Calculated properties

low-density a-InGaZnO₄ (ρ = 5.53 g/cm³), O atom (bonded to 3 In and 1 Zn; 3.10 Å from the defect) at an O vacancy holding two H (charge +2; as one H on metal and a hydroxyl; the missing O was bonded to 2 In, 1 Ga and 1 Zn; nearest metals Ga at 1.7 Å, Zn at 2.0 Å, In at 2.6 Å, In at 2.9 Å and Ga at 3.1 Å)
functional: r2SCAN
remark: such values missed their lab check; a learned potential made the glass
electric quadrupole coupling constant C_Q of the O-17 nucleus: -2.07 MHz
quadrupolar asymmetry: 0.72

H/Si(100)-(2×1) (1 ML, one H per dimer atom), Cl atom (bonded to In; one of 3 alike) of intact adsorbed InCl3, areal coverage of 0.85 per square nanometer
functional: r2SCAN ΔSCF on r2SCAN+rVV10 geometries
remark: its lab check passed, but had no case like this; at best metastable, as a reacted form is lower
Cl 2p3/2 BE (vs. E_vac of the adsorbate-free surface, one-point calibration to experiment): 203.56 eV

a-InGaZnO (In:Ga:Zn = 1:2:1) with one O atom replaced by N, O site originally coordinated by Ga (1.84 Å), Zn (1.92 Å) and In (2.10 Å)
functional: r2SCAN
remark: a learned potential made the glass; not checked against measurements, and a related check on crystals missed; the RPA puts such levels lower in energy; one site in one model; includes a lasting rearrangement of the glass
transition level ε(+1/−1) measured down from the CBM: 0.85 eV

methylated amorphous SiO₂ with 2.8 Si-CH₃/nm² and 1.4 OH/nm² (model of SiOCH), reaction [C4H12NSi]* + Ru(dmbd)(CO)3 → [C4H12NSi]Ru(dmbd)(CO)2* + CO (Ru(dmbd)(CO)3 = tricarbonyl(2,3-dimethylbutadiene)ruthenium) at a full inhibitor layer of bis(dimethylamino)dimethylsilane (bound by SiMe2(NMe2)2 + H* → SiC4H12N* + C2H7N; 0.7 per nm²), 1.45 nm² periodic slab model
functional: HSE06-D3(BJ)//r2SCAN+rVV10
remark: not checked against measurements; an unconfirmed saddle; one patch of a glass that a learned potential made; the slab may have a lower form
saddle-point energy relative to the isolated reactants: 1.26 eV
activation barrier from the adsorbed state: 1.93 eV

the gas-phase dissociative electron attachment e⁻ + Zn(CF3) → Zn + CF3⁻
functional: PBE0-D3(BJ)//ωB97X-D3(BJ)
remark: not checked against measurements
reaction threshold energy from thermochemistry at 0 K: -0.82 eV

atomic Cl adsorbed on TiN(111), with a full layer of F in the places of the next N, surface concentration 1.08E14 cm-2
functional: RPBE
remark: an idealized termination; a bond of the surface opens
shortest interfacial Cl-Ti bond, adsorbate Cl to substrate Ti: 2.51 Å

outward H diffusion at NiSi₂(111) (Si-terminated), the most weakly bound atom of an adsorbed layer of 9.8 H atoms/nm² (5 per cell), with the others left on the surface, from its most stable site up to 2.58 Å deep to that on the surface, no tunneling
functional: rev-vdW-DF2 + harmonic transition-state theory
remark: not checked against measurements
log10 of the rate coefficient in 1/s at 200 °C: 10.2
log10 of the rate coefficient in 1/s at 300 °C: 10.8
log10 of the rate coefficient in 1/s at 400 °C: 11.1

reaction RuCp(CO)2* → Ru(CO)2* + (Cp)* on Ru(0001)
functional: rev-vdW-DF2
remark: this method puts whole depositions too far uphill
reaction energy with each species adsorbed separately: -0.14 eV

a-HfO₂ slab with 6.7 surface OH per nm², reaction [C2H5O]* + Ru(EtCp)2 → EtCp* + [C2H5O]Ru(EtCp) (Ru(EtCp)2 = bis(ethylcyclopentadienyl)ruthenium) at a full inhibitor layer of ethanol (bound by EtOH + OH* → C2H5O* + H2O; 5.9 per nm²), less one molecule per cell,, 1.19 nm² periodic slab model
functional: HSE06-D3(BJ)//r2SCAN+rVV10
remark: not checked against measurements; from a constrained structure, not a true saddle; one patch of a glass that a learned potential made
saddle-point energy relative to the isolated reactants: 4.78 eV
activation barrier from the adsorbed state: 5.76 eV

lone copper atom adsorbed on the (331) plane of its own fcc crystal (Cu), unreconstructed surface, larger 180-site supercell
functional: r2SCAN
remark: this method missed its lab check
migration barrier along [1̄10]: 0.34 eV
barrier height for migration crosswise to [1̄10]: 0.85 eV

bare rutile SnO2(110), reaction SiMe3(NMe2) → SiMe3* + NMe2* (dissociative adsorption), 1.29 nm² simulation cell
functional: HSE06-D3(BJ)//r2SCAN+rVV10
remark: not checked against measurements; charge probably enters the slab's conduction band, so it's sensitive to the k-mesh and method; its electronic state is in doubt; sensitive to the slab's thickness; the path was followed in a higher electronic state
reaction energy from separated reactants to product: -2.61 eV

the gas-phase dissociative ionization e⁻ + PH(SiH3) → P(SiH3) + H⁺ + 2 e⁻
functional: PBE0-D3(BJ)//ωB97X-D3(BJ)
remark: not checked against measurements
reaction threshold energy from thermochemistry at 0 K: 16.81 eV

bare Ir(111), O atom (bonded to C, and to Ir of the surface) of intact adsorbed HCOOH, coverage 0.98 per nm²
functional: PBEsol ΔSCF on r2SCAN+rVV10 geometries
BE(O 1s) relative to the Fermi edge with single-line experimental calibration: 532.26 eV

amorphous In2O3, O atom (bonded to 4 In; 2.78 Å from the defect) (the higher in coupling of 2 such) at interstitial H (charge -1; as H on metal; nearest metals In at 1.8 Å, In at 2.3 Å, In at 2.5 Å, In at 2.5 Å and In at 3.2 Å)
functional: LAK on r2SCAN geometries
remark: such values missed their lab check; a learned potential made the glass; usually not the lowest form at this charge
electric quadrupole coupling constant C_Q of the O-17 nucleus: 3.86 MHz

bare Mo(110), TaCl5 adsorbed on a full inhibitor layer of aniline (bound by aniline → C6H6N* + ½ H2; 2.6 per nm²), 1.54 nm² cell
functional: r2SCAN+rVV10
smallest separation between an Ta atom of the molecule and an C atom of an inhibitor: 2.47 Å
precursor Ta height above the top non-hydrogen atom of the undisturbed layer: 2.6 Å
net Bader charge on the adsorbed molecule: -0.34 e

Ge-doped 3C-SiC (F-43m, 4.5×10²⁰ cm⁻³, 0.926% of C sites substituted), periodic dopants in charge state q = 0, undoped lattice parameters from r2SCAN, w/o SOC
functional: TASK on r2SCAN geometries
remark: not checked against measurements; the valence band edge is ill-defined
calculated centre of gravity of the impurity band in the band gap above the top of the valence band: 0.24 eV
calculated onset of the in-gap impurity band (VBM set to zero): 0.16 eV
calculated upper edge of the in-gap impurity band relative to the VBM: 0.33 eV
occupancy of the in-gap impurity band: 100 %
dopant (Ge) contribution to the in-gap defect band: 23 %
weight of the in-gap impurity band on the neighbors of Ge: 15 %

the reaction Ir(CH2CHCH2)2* + H* → Ir(CH2CHCH2)* + CH3CHCH2* on Al/Ir-terminated IrAl(110)
functional: rev-vdW-DF2
remark: this method puts whole depositions too far uphill; a bond is so stretched that an adsorbate may be little more than its pieces
reaction energy with each species adsorbed separately: -0.07 eV

MoCl₅* + SiH₃* → MoCl₄* + SiH₃Cl* step on the (112) surface of tetragonal MoSi₂ with Si termination
functional: harmonic transition-state theory on r2SCAN+rVV10//rev-vdW-DF2
remark: the same calculation in rev-vdW-DF2 missed its lab check on barriers; only an estimate, as no saddle converged; further bonds break past the saddle
lg(kf/s⁻¹) at 200 °C, site-normalised, unit coverages: -6.6
lg(kf/s⁻¹) at 300 °C, site-normalised, unit coverages: -3.2
lg(kf/s⁻¹) at 400 °C, site-normalised, unit coverages: -0.8
log10 of the reverse rate constant in s⁻¹ at 300 °C, per site at unit coverages: 1.5

the reaction Al(CH3CH(CH2)CH3)2Br* → Al(CH3CH(CH2)CH3)Br* + CH3CH(CH2)CH3* on Al-terminated γ-TiAl(110)
functional: RPBE//rev-vdW-DF2
intrinsic activation energy of the surface step, from the adsorbed reactant: 0.04 eV
apparent activation energy relative to the gas-phase reactant: -0.07 eV

two H at a single O vacancy site in amorphous In Ga Zn oxide with In, Ga and Zn in the atomic ratio 4:1:1, site average, EF at the conduction-band edge, referenced to ½O₂ and ½H₂
functional: r2SCAN
remark: a learned potential made the glass; not checked against measurements
energy required to form the defect in charge state +2: 1.88 eV
energy required to form the defect in charge state 0: 4.07 eV

amorphous Si3N4 with 4.3 NH2 and 4.3 NH per nm², tetrakis(dimethylamido)titanium adsorbed, 1.16 nm² cell
functional: rev-vdW-DF2//r2SCAN+rVV10
remark: not checked against measurements; one patch of a glass that a learned potential made; the slab has a lower form
energy of molecular adsorption, with negative values meaning bound: -0.82 eV

the reaction SiBr2Cl2* → SiBr2Cl* + Cl* on Si-terminated C49-TiSi2(021) (axes a < c < b)
functional: optB88-vdW//rev-vdW-DF2
remark: not checked against measurements
reaction energy with each species adsorbed separately: -1.19 eV

the gas-phase dissociation Si(iBu)Cl2⁺ → SiCl2⁺ + iBu
functional: ωB97M-V//ωB97X-D3(BJ)
remark: not checked against measurements
ΔE_diss(0 K): 4.64 eV